DFT results

We ran r²SCAN on an O atom (bonded to 1 In, 2 Ga and 1 Zn; 3.80 Å from the defect) at an O vacancy holding one H (charge -1; as H on metal; the missing O was bonded to 1 Ga and 2 Zn; nearest metals Zn at 1.3 Å, Zn at 1.6 Å, Ga at 1.7 Å, In at 3.1 Å and Zn at 3.5 Å) in low-density amorphous InGaZnO4 (5.24 g/cm³) (remark: not checked against measurements; a learned potential made the glass; metals trap two of the electrons, and in HSE06 such forms are almost never as stable as charge +1; without the cell's charged background, about 0.2 eV higher per unit of positive charge; with the core hole its sign may differ) and found that its initial-state oxygen 1s core-electron binding energy minus its mean value in the film without defects is -0.40 eV and its initial-state contribution to the O 1s binding energy shift, referenced to the same atom with no defect present is 0.10 eV.